Simulation summary

[HSE06 hybrid DFT] trigonal MoSTe (P-3m1, no. 164), -3% biaxial strain in the (0001) plane: calculated Eg (direct) = 1.732 eV
[GGA-PBEsol] orthorhombic trisodium antimonide (Na3Sb) (Pmm2, no. 25), +1.6% uniaxial strain along [010]: calculated bandgap = 0.00 eV; vs experiment: unstrained Na3Sb (α, P63/mmc): band gap 1.1 eV